Computed values

| Compound | Space group | Functional | Voigt–Reuss–Hill shear modulus [GPa] | Polycrystalline Young's modulus (Hill) [GPa] | C11 [GPa] | C12 [GPa] | C13 [GPa] |
|---|---|---|---|---|---|---|---|
| TlCu₂InCl₆ | R3̄ | vdW-DF-cx | 2.98 | 8.59 | 37.13 | 22.19 | 22.84 |